the reaction MoO2I2(g) → Mo(s) + I2(g) + O2(g) by CCSD(T) with measured sublimation enthalpies => reaction enthalpy at 298 K 4.72 eV
reaction 1/2 [NiCl2]2(g) + 6 SiH3Cl(g) → NiSi2(s) + 4 SiH2Cl2(g) + 5 H2(g) by ωB97M(2) with measured sublimation enthalpies and rev-vdW-DF2's formation energy of the solid (remark: the same calculation in ωB97M-V missed its lab check) => reaction enthalpy at 298 K -3.59 eV